Simulation summary

Formula  Case  Functional  Remark  Result
amorphous HfO2 with 6.7×10¹⁴ OH/cm²  reaction O-H* + HfCpCl3 → O-Hf(C5H5)Cl2* + HCl (HfCpCl3 = trichloro(cyclopentadienyl)hafnium) at a full inhibitor layer of acetylacetone (enol) (bound by Hacac + OH* → C5H7O2* + H2O; 3.3 per nm²), less one molecule per cell,, in-plane cell area 1.19 nm²  HSE06-D3(BJ)//r2SCAN+rVV10  not checked against measurements; one patch of a glass that a learned potential made; the inhibitors move aside, over an unknown barrier  reaction energy from the separated reactants to the separated products 0.14 eV
amorphous SiO2 with 4.1 OH per nm²  MoCl5 adsorbed on a full inhibitor layer of (dimethylamino)dimethyl(3,3,3-trifluoropropyl)silane (bound by SiMe2(C2H4CF3)(NMe2) + H* → SiC5H10F3* + C2H7N; 2.1 per nm²), 1.45 nm² cell  r2SCAN+rVV10  one patch of a glass that a learned potential made; the slab has a lower form  shortest distance from the molecule's Cl to an inhibitor's H 2.80 Å; vertical distance of the precursor's Mo above the undisturbed layer's highest heavy atom -0.9 Å; net QTAIM (Bader) charge of the adsorbed species 0.03 e
bare TiN(100)  (1,3-cyclohexadiene)(p-cymene)ruthenium adsorbed on a full inhibitor layer of acetic acid (bound by AcOH → C2H3O2* + ½ H2; 5.6 per nm²), less one molecule per cell,, 1.78 nm² cell  transition-state theory on rev-vdW-DF2//r2SCAN+rVV10  not checked against measurements; with estimated vibrations  Arrhenius activation energy for molecular desorption (250 °C) 0.76 eV; decadic logarithm of the molecular desorption rate constant in s⁻¹ at 150 °C 9.9; decadic logarithm of the molecular desorption rate constant in s⁻¹ at 250 °C 11.6; decadic logarithm of the molecular desorption rate constant in s⁻¹ at 350 °C 12.8